Task: estimate the r2SCAN result for the Σ5 (310)[001] symmetric tilt coincidence-site-lattice boundary in CsCl-type NiAl with P occupying the Al site (most compressed Al substitutional site, solute coverage 1/0.78 nm⁻²) (remark: not checked against measurements).
Answer: bulk-to-segregation-site energy difference for the solute, substitutional in bulk NiAl as reference (negative = exothermic segregation) -0.45 eV

Task: estimate the LAK on r²SCAN geometries result for an O atom (bonded to 2 In and 1 Ga; 3.19 Å from the defect) at an O vacancy holding one H (charge -1; as H on metal; the missing O was bonded to 2 In, 1 Ga and 1 Zn; nearest metals In at 1.5 Å, In at 1.8 Å, In at 2.6 Å, In at 2.8 Å and Ga at 3.4 Å) in non-crystalline In–Ga–Zn oxide with [In]:[Ga]:[Zn] = 2:3:1 (remark: such values missed their lab check; a learned potential made the glass; metals trap two of the electrons, and in HSE06 such forms are almost never as stable as charge +1).
Answer: ¹⁷O quadrupole coupling constant (C_Q) 5.51 MHz

Q: What does PBE0-D3(BJ)//ωB97X-D3(BJ) give for the gas-phase ion-pair process e⁻ + MoF(NH2) → MoF⁺ + NH2⁻ + e⁻ (remark: not checked against measurements)?
A: The minimum energy thermochemically required for the reaction at 0 K is 10.94 eV.

Q: What does r²SCAN+rVV10 on r²SCAN geometries give for interstitially incorporated La in amorphous Al2SiO5 (mean over the most stable site of each cell) (remark: not checked against measurements; a learned potential made the glass; a charge between them is left out, as it didn't stay on the guest)?
A: The (+3/+1) thermodynamic transition level above the valence band edge is 3.18 eV.

Q: What does r²SCAN+rVV10 give for 1,3-diisopropylimidazol-2-ylidene adsorbed on bare tungsten(110) (A = 1.13 nm² per cell)?
A: The adsorption energy for molecular (undissociated) adsorption, negative if favorable is -4.06 eV.

Q: What does r2SCAN give for substitutional Ge on the Si site at the (111) extrinsic stacking fault in silicon carbide [F-43m] (charge state 0)?
A: The germanium Bader net charge at the nearest site to the fault plane is 1.57 e, the d_min(Ge–X) at the site nearest the fault plane, X = any neighboring atom is 1.954 Å, the Q_Bader(Ge), far from the fault is 1.54 e, the nearest-neighbor distance of Ge far from the fault is 1.956 Å and the relaxation volume far from the fault is 3.0 Å3.

Task: estimate the rev-vdW-DF2 result for the elementary step Al(CH3CH(CH2)CH3)I2* → CH3CH(CH2)CH3* + AlI2* on Al3Ti(110) with Al termination (remark: this method missed its lab check).
Answer: E_a,app (from the gas-phase reactant) -1.74 eV

Q: What does optB88-vdW//r²SCAN+rVV10 give for the reaction MoO2Br2 → MoO2Br* + Br* at a full inhibitor layer of acetylacetone (enol) (bound by Hacac → C5H7O2* + ½ H2; 3.4 per nm²) on bare (100) face of TiN (A = 1.78 nm² per cell) (remark: not checked against measurements; from a constrained structure, not a true saddle; its electronic state is in doubt; the adsorbed precursor is ionized, so this holds only at about one per cell)?
A: The reaction barrier from the adsorbed state is 1.10 eV.

Task: estimate the rev-vdW-DF2 result for a layer of adsorbed NH on Si-terminated C49 TiSi2(021) (lattice parameters a < c < b) (in-plane cell area 1.36 nm²) (remark: not checked against measurements; the surface itself rearranges; lies above a mixture of thinner and denser layers in rev-vdW-DF2).
Answer: average formation energy per adsorbate at a coverage of 9.6 nm⁻², relative to gas-phase NH3 and H2 -0.55 eV and average formation energy per adsorbate at a coverage of 11.1 nm⁻², relative to gas-phase NH3 and H2 -0.49 eV

Task: estimate the r²SCAN on HSE06 geometries result for the oxygen–oxygen complex (O_i–O_i) in alpha-alumina (defect charge -1, electron spin 1/2, point symmetry ~C1) (remark: this charge is never the stable one).
Answer: spin population summed over all Al atoms -0.01 electrons and spin population summed over all O atoms 1.01 electrons

Q: What does detailed balance with unit sticking on optB88-vdW//rev-vdW-DF2 give for cyclo[CH2CH2CH2CH2CH2CH2] adsorbed on Si-terminated Mo3Si(110) (remark: the same calculation in rev-vdW-DF2 missed its lab check on binding energies)?
A: The base-10 logarithm of the desorption rate constant in s⁻¹ at 200 °C is 9.3, the base-10 logarithm of the desorption rate constant in s⁻¹ at 300 °C is 10.3 and the base-10 logarithm of the desorption rate constant in s⁻¹ at 400 °C is 11.0.

Task: estimate the PBE0-D3(BJ) result for gaseous Mg(NHMe)2.
Answer: electric dipole moment 0.47 D, energy of the highest-lying occupied molecular orbital -5.69 eV, computed E_LUMO − E_HOMO 4.79 eV, zero-point vibrational energy 278.5 kJ/mol, standard-state entropy at 298 K 373 J/(mol K) and harmonic ν̃ of the most intense IR band 2969 cm^-1

Task: estimate the r2SCAN result for a Ga atom (bonded to 4 O; 3.25 Å from the defect) (the higher in coupling of 2 such) at interstitial H (charge -1; as a hydroxyl; nearest metals Zn at 2.2 Å, In at 2.5 Å, In at 2.7 Å, Ga at 3.3 Å and Ga at 3.3 Å) in non-crystalline In–Ga–Zn oxide with [In]:[Ga]:[Zn] = 3:1:2 (remark: such values missed their lab check; a learned potential made the glass; the structure isn't a minimum in HSE06; it may ionize in a larger cell; metals trap two of the electrons, and in HSE06 such forms are almost never as stable as charge +1; includes a lasting rearrangement of the glass; the sign means little, as η is near 1).
Answer: ⁷¹Ga quadrupole coupling constant (C_Q) -15.7 MHz and quadrupole asymmetry parameter η 0.97

Task: estimate the r²SCAN+rVV10 result for the reaction Ru(EtCp)2 → C14H17Ru* + H* (by C-H scission; Ru(EtCp)2 = bis(ethylcyclopentadienyl)ruthenium) at a full inhibitor layer of (dimethylamino)trimethylsilane (bound by SiMe3(NMe2) + H* → SiC3H9* + C2H7N; 2.5 per nm²) on disordered RuO2 on Ru(0001) with an OH density of 3.8 nm⁻² (ruthenium native-oxide model) (A = 1.57 nm² per cell) (remark: not checked against measurements; a product has no bond to the surface, and might desorb; one patch of a glass that a learned potential made).
Answer: adsorbed-product state energy with respect to the isolated reactants 1.21 eV

Q: What does optB88-vdW//rev-vdW-DF2 give for the reaction Rh(cyclo[CCH2CH2CHCHCH2CH2CH])(Cp)* → Rh(Cp)* + cyclo[CCH2CH2CHCHCH2CH2CH]* on Rh(211) (remark: this method puts whole depositions too far uphill)?
A: The ΔE_rxn (species adsorbed separately) is -0.15 eV.

Q: What does DD-RSH-CAM give for a potassium interstitial (K_i) in beta-silicon nitride?
A: The r_min(K–N), charge state q = +1 is 2.49 Å.

Task: estimate the ωB97M-V/SMD//B3LYP-D4 result for the aqueous cleavage of the Si-O bond of Si(CH=CH2)(OH)2-OSiH3 (a cluster model of a low-k film or a silane's monolayer) by water (helped by H3PO4) (associative pathway, 3 additional explicit waters, etchant concentration 1 mol/L) (remark: this method missed its lab check).
Answer: gas-phase ΔE_el part of the activation Gibbs energy at 25 °C -53.3 kJ/mol, implicit solvation term in ΔG‡ (25 °C) 69.8 kJ/mol, zero-point component ΔE_ZPE of the Gibbs activation energy at 25 °C 7.5 kJ/mol, thermal contribution to the activation enthalpy (excluding zero-point energy) at 25 °C -8.4 kJ/mol and −TΔS‡ at 25 °C 74.8 kJ/mol

Q: What does HSE06-D3(BJ)//r²SCAN+rVV10 give for the reaction Sb(CH3)3(g) → Sb(CH3)2* + CH3* (dissociative adsorption; Sb(CH3)2 goes to the In atom and CH3 to the P atom) at the two atoms of one dimer (bare In and bare P) on adsorbate-free InP(001) in the 2×4 mixed-dimer structure (A = 2.77 nm² per surface cell) (remark: r2SCAN+rVV10 missed its lab check on barriers)?
A: The energy barrier measured from the adsorbed state is 2.62 eV, the apparent activation energy (TS relative to the separated reactants) is 1.63 eV and the reverse reaction barrier is 3.00 eV.

Task: estimate the r²SCAN-D4//PBE0-D3(BJ) result for the gas-phase reaction TiF(NMe2)3 → TiF(NMe2)2 + NMe2 (remark: not checked against measurements).
Answer: bond-breaking enthalpy at 298 K 321.5 kJ/mol

Q: What does PBEsol ΔSCF on r²SCAN+rVV10 geometries give for an O atom (bonded to C and Hf, and to Hf of the surface) of intact adsorbed Hf(MeCp)2Me(OMe) on hydroxylated m-HfO2(-111) with terminal and bridging OH coverages of 2.3 and 2.3 nm⁻² (adsorption density 0.76 nm⁻²) (remark: its lab check passed, but had no case like this)?
A: The O 1s binding energy (referenced to the vacuum level of the adsorbate-free surface, calibrated to one measured line) is 536.68 eV and the O 1s binding energy shift relative to the substrate peak is 1.33 eV.

Task: estimate the r2SCAN result for an In atom (neighbours O at 2.12, 2.13, 2.15, 2.16 and 2.28 Å; nearest metal In at 3.08 Å; 2.23 Å from the defect) at an O vacancy (charge +1; the missing O was bonded to 2 In and 1 Ga; nearest metals In at 1.9 Å, Ga at 2.2 Å, In at 2.2 Å, Zn at 3.8 Å and In at 3.9 Å) in non-crystalline In–Ga–Zn oxide with [In]:[Ga]:[Zn] = 2:1:1 (remark: not checked against measurements; a learned potential made the glass; this method's Ga and In couplings were 30 to 70% too small in two measured radicals; the isotropic part lacks core polarization; this form is never the stable one in HSE06).
Answer: ¹¹⁵In isotropic hyperfine coupling constant 90.0 MHz, smallest-magnitude principal value of the ¹¹⁵In hyperfine tensor 73.0 MHz, ¹¹⁵In A-tensor principal value (middle by absolute value) 75.0 MHz and principal ¹¹⁵In hyperfine coupling constant of greatest magnitude 121 MHz

Task: estimate the rev-vdW-DF2 result for Al(CH3)3 on Al-terminated θ-CuAl2(001) (remark: this method missed its lab check).
Answer: E_ad (negative = bound) -0.98 eV and formation energy relative to Al(s), CH4(g) and H2(g) 1.02 eV

Task: estimate the HSE06 (partly with r²SCAN force constants) + T-matrix and Boltzmann transport result for a titanium-on-gallium substitution (Ti_Ga) in gallium phosphide (N_defect = 1e20 cm^-3, charge state +1, free-carrier scattering omitted) (remark: the same calculation in r2SCAN missed its lab check on dopants that give free carriers; the defect's scattering is probably a little low; from a small supercell, whose images affect the defect strongly).
Answer: 300 K lattice thermal conductivity with phonon MFPs boundary-limited to 20 nm 6.98 W/(m K), 300 K lattice thermal conductivity with phonon MFPs boundary-limited to 100 nm 15.8 W/(m K) and 300 K lattice thermal conductivity with phonon MFPs boundary-limited to 1000 nm 31.4 W/(m K)

Task: estimate the r²SCAN+rVV10 result for N2 on 2×1-reconstructed Si0.5Ge0.5(100) with both atoms of each dimer capped by one H (not dissociated, surface concentration 0.82E14 cm-2) (remark: one random arrangement of the alloy).
Answer: surface deformation energy 0.00 eV, adsorbate deformation energy 0.00 eV, adsorbate-surface interaction energy relative to the deformed fragments -0.12 eV, non-local van der Waals contribution to the adsorption energy -0.09 eV, adsorption-induced change in zero-point energy 0.02 eV and maximum harmonic frequency of the adsorbate 2421 cm^-1